Calculated properties

1. hexagonal AlB4Dy (P6/mmm, #191), (0001) surface plane: r2SCAN electron work function 3.33 eV
2. trigonal Ga8In4Li6S5Se12Zn2 (P-3m1, #164): r2SCAN with independent particles and HSE06's gap polarization anisotropy of the absorption onset 1.30 eV, electronic contribution to the relative permittivity at the independent-particle level 6.60, theoretical maximum solar cell efficiency for a film 500 nm thick 23.4 %, abs. coeff. (589 nm) 1.54 per μm
3. IrSn (P-62m), (10-11) surface: r2SCAN electron work function 4.64 eV
4. monoclinic GeO8S2 (C2/c, #15): r2SCAN+rVV10 highest Γ-point phonon frequency without LO–TO splitting 1390 cm^-1, frequency of the most intense Raman mode in the 120–400 cm⁻¹ range 322 cm^-1, Raman efficiency of the most intense line between 120 and 400 cm⁻¹ 100.5 10⁻⁹ per cm and steradian, Raman area ratio A_peak/A_total (strongest peak within 120–400 cm⁻¹ over full spectrum) 26 %, total Raman dS/dΩ (non-LO modes, 120–400 cm⁻¹) 156.8 10⁻⁹ per cm and steradian
5. rocksalt OZn: r2SCAN r2SCAN Boltzmann-transport lattice thermal conductivity κl along the best-conducting direction at 300 K 10.15 W/(m K)
6. monoclinic HfS6Zr (Pm, #6), (001) surface plane: r2SCAN+rVV10 surface energy 0.17 J/m²
7. orthorhombic ClSTi (Pmmn, #59): r2SCAN+rVV10 average volume per atom 19.9 A^3/atom
8. hexagonal BIr3Sc (P-6m2, #187): r2SCAN, with independent particles imaginary refractive index k of the film at 365 nm 2.75, film refractive index at 365 nm 2.40
9. cubic PtSiTi (F-43m, #216): r2SCAN+rVV10 modulus of rigidity 78 GPa, Young's modulus 206 GPa
10. rhombohedral Bi2SrTe4 (R-3m, #166): HSE06+D3 net magnetization 0.00 μB per atom
11. orthorhombic HfN4TiZn2 (Pmn2_1, #31): r2SCAN ΔHf -1.09 eV atom⁻¹
12. La9Bi7O16Se8 (Amm2): HSE06 average volume per atom 19.5 A^3/atom
13. CuAu-ordered AlCuSe2: r2SCAN hardening of the highest Raman-active phonon for 1% linear compression 11.2 cm^-1
14. WO3 (P6), temperature: 300: r2SCAN lattice thermal conductivity κL in the c direction at 300 K from the phonon BTE with the r2SCAN functional 6.62 W/(m K)
15. tetragonal Cu3Pd (I4/mmm, #139), (114) surface plane: r2SCAN electron work function 4.83 eV
16. Co3Al2Ge2 (R-3m): r2SCAN mass density 7.10 g/cm3, energy relative to competing phases 81 meV atom⁻¹, cohesive energy Ec 4.41 eV atom⁻¹, DOS at EF 0.23 per eV per atom
17. monoclinic B5GeSi (Cm, #8), temperature: 300: r2SCAN+rVV10 lattice thermal conductivity κL in the c direction at 300 K from the phonon BTE with the r2SCAN functional 64.29 W/(m K)
18. trigonal AgAlS2 (P3m1, #156): r2SCAN+rVV10 calculated lowest direct bandgap 2.40 eV [experimental value: AgAlS2 (chalcopyrite, I-42d): band gap 3.13 eV]
19. orthorhombic Al4As4GeSi (Pmn2_1, #31): HSE06 calculated lowest direct bandgap 1.56 eV, mass density 3.73 g/cm3, energy relative to competing phases 31 meV atom⁻¹
20. Cu2FeAlO4 (P2/c): r2SCAN+U modulus of rigidity 65 GPa, Young's modulus 173 GPa
21. BaCa2LaIr (P4/mmm): r2SCAN width of the hyperbolic energy window 0.00 eV, C* (CIE L*C*h) 7, lightness in CIE L*a*b* colour space 79, CIELAB a* 1, CIE 1976 colour parameter b* 7, minimum ħω_p over polarizations 2.53 eV
22. rhombohedral Ag2HgZn2 (R-3m, #166): r2SCAN+rVV10 ΔHf 0.02 eV atom⁻¹
23. trigonal BaBi2Mg2 (P-3m1, #164), temperature: 900, bands: hse06, carriers: holes, doping: 19: perturbation theory (r2SCAN) high-frequency dielectric constant used as input to AMSET 10.6
24. tetragonal Ba8HfO24Ti7 (I4mm, #107), (100) surface plane: r2SCAN surface energy 1.14 J/m²
25. ScZr3MoTc7 (Pmm2): r2SCAN ΔHf -0.26 eV atom⁻¹
26. orthorhombic BeMg2Se2Te (Imm2, #44): r2SCAN+rVV10 average volume per atom 24.9 A^3/atom
27. Rb2Mn3Te4 (Ibam), temperature: 300: r2SCAN+rVV10 (remark: without scattering by spins) r2SCAN Boltzmann-transport lattice thermal conductivity κl along the best-conducting direction at 300 K 1.03 W/(m K), direction-averaged phonon thermal conductivity of the isotopically pure crystal at 300 K from the Boltzmann transport equation with r2SCAN 0.92 W/(m K), lattice thermal conductivity along the a axis at 300 K from the Boltzmann transport equation with r2SCAN 1.02 W/(m K), b-axis lattice thermal conductivity at 300 K from the Boltzmann transport equation with r2SCAN 1.03 W/(m K), lattice thermal conductivity κL in the c direction at 300 K from the phonon BTE with the r2SCAN functional 0.68 W/(m K)
28. SrCu2SnGeTe4 (Cm), (10-1) surface: r2SCAN+rVV10 surface energy 0.35 J/m²
29. rhombohedral Lu2PtTe (R-3m, #166): r2SCAN width of the hyperbolic energy window 0.00 eV, C* (CIE L*C*h) 16, lightness in CIE L*a*b* colour space 62, CIELAB a* 16, CIE 1976 colour parameter b* 4, minimum ħω_p over polarizations 3.12 eV
30. rhombohedral PbS2Sn (R-3m, #166): r2SCAN average volume per atom 25.7 A^3/atom
31. zavaritskite (BiOF) (P4/nmm): r2SCAN+rVV10 (remark: without LO-TO splitting) highest phonon wavenumber at q = 0 (without LO–TO splitting) 541 cm^-1
32. orthorhombic Cs2Te (Pnma, #62): r2SCAN+rVV10 bulk modulus K 9 GPa